Computed values

Formula  Symmetry  Method  Result
distrontium rhodate  I4_1/acd  hybrid DFT (HSE06)  computed minimum direct energy gap 1.34 eV
InTaSe2  P-6m2  DFT (r2SCAN)  L* 67; redness (a*) 5; CIELAB yellow-blue coordinate b* 5; colour coordinate C* (CIELAB) 7
C14H16S4  P-1  hybrid DFT (HSE06)  computed minimum direct energy gap 3.08 eV; computed E_gap with SO coupling 3.08 eV
Mg8PdCu2  Immm  DFT (r2SCAN)  Bader partial charge averaged over Mg sites 1.40 e; Bader partial charge averaged over Pd sites -4.37 e; Bader partial charge averaged over Cu sites -3.39 e
La2ScS3  P-3m1  DFT (r2SCAN)  V/N 23 Å^3/atom
Y2NiRh3  R-3m  DFT (r2SCAN)  real part of the dielectric constant at a wavelength of 633 nm -5.2; ε″(633 nm) 21
C16H11Cl2NO4  P-1  r²SCAN+rVV10  NN C–H separation 1.08 Å; NN C–O separation 1.21 Å; NN C–N separation 1.27 Å; NN C–C separation 1.38 Å; NN C–Cl separation 1.73 Å
KC2O4N5·2H2O  P1  r²SCAN+rVV10 shifted to the HSE06 gap  principal refractive index at 589 nm (51° from a) 1.43; index of refraction at 589 nm for light polarized 29° from the c-axis 1.90; refractive index at 589 nm in a direction 29° from the b axis 1.99
SiH4Se  Amm2  r²SCAN+rVV10  EFG tensor eigenvalue Vzz for Si -5.30 ×10²¹ V/m²; silicon electric field gradient (EFG) asymmetry parameter 0.96; EFG tensor eigenvalue Vzz for Se -36.1 ×10²¹ V/m²; selenium electric field gradient (EFG) asymmetry parameter 0.45
Ag3MnPd3O8  C2/m  hybrid DFT (HSE06)  computed Eg 1.2 eV
C20H12F4N2  P2_1/c  hybrid DFT (HSE06)  computed Eg 2.8 eV
TbErO2(O2)  Cm  DFT (r2SCAN)  V/N 13 Å^3/atom